Calculated properties

formula & space group & system & functional & net unpaired spin inside the atomic Voronoi polyhedron [electrons] \\
\hline
zircon-type HfSiO$_{4}$ & - & Al-Ti pair (Al$_{\mathrm{Si}}$–Ti$_{\mathrm{Hf}}$), charge +1, spin 1, about C1 symmetry, nucleus: Hf with 8 O at 2.05 to 2.29 Å, 2.2 Å from the atom with the most spin & r2SCAN on HSE06 geometries & -0.011 \\
monoclinic HfO2 & P21/c & N on O's site next to Y on Hf's site, charge +3, spin 1/2, on the O site with 3 Hf at a mean 2.08 Å, about C1 symmetry, nucleus: Hf with 7 O at 2.03 to 2.49 Å, 3.41 Å from the atom with the most spin & r2SCAN on HSE06 geometries & 0.007 \\